r2SCAN on HSE06 geometries predicts that Cr on Si's site in zinc-blende SiGe [F-43m] (an ordered alloy, charge 0, spin 1, about Td symmetry) (remark: may be spin-contaminated) has an integrated spin density summed over all Cr sites of 3.27 electrons, an integrated spin density summed over all Ge sites of -0.94 electrons and an integrated spin density summed over all Si sites of -0.32 electrons.